Within PBEsol+D3(BJ), KAgSeO$_{6}$ (P312, #149) (external pressure of 12 GPa) is found to have a computed band gap E$_{g}$ of 1.0 eV.
LiBiS3 (R-3c) was studied in DFT-PBEsol (remark: doubtful: it relaxed to a cell whose proportions differ from the given one's by over 8%), where its ΔH$_{f}$ equals -0.2 eV/atom.
HfZrAlN$_{3}$ (P3m1, #156) was studied in DFT-PBEsol, where its ΔH$_{f}$ equals -1.6 eV/atom.
Within MACE-MPA-0 (machine-learned potential), NaInZr2O6 (P4/mmm) is found to have a ΔH$_{f}$ of -2.5 eV/atom.